First-principles data

Within DFT-r2SCAN, a P-for-B substitution in c-BAs (charge state +2) is found to have a P self-force constant (same in all directions) of 17.6 eV/Å².

Within r²SCAN + Boltzmann transport with a constant relaxation time, Pd5TlAs (space group P4/mmm) (r2SCAN structure) (remark: this method missed its lab check on Hall coefficients for a constant mean free path; a component's sign depends on the scattering that is assumed) is found to have an ordinary Hall effect (OHE) coefficient in a weak a-axis magnetic field at 295 K (negative for electrons) of 2.83 ×10⁻¹⁰ m³/C, a weak-field ordinary Hall constant at 295 K for a c-axis field (positive if hole-like) of 4.38 ×10⁻¹⁰ m³/C and an ordinary R_H at 295 K (low-field limit, directional average, negative if electron-like) of 3.34 ×10⁻¹⁰ m³/C.